First-principles data

* Ga vacancy near the interface of Al2O3 on GaN(0001), 6.1 Å inside GaN from its Ga-polar (0001) interface with Al2O3 (interface 1), bonded to 4 N: HSE06 (remark: one site in one model; this method missed its lab check) vertical level above valence band of GaN (charge -2 to -3) 2.94 eV, relaxation energy after the vertical transition (charge -2 to -3) 0.71 eV, vertical level above valence band of GaN (charge -3 to -2) 1.66 eV, relaxation energy after the vertical transition (charge -3 to -2) 0.57 eV, mass-weighted displacement ΔQ between the charge states (-2/-3) 2.1 amu^½ Å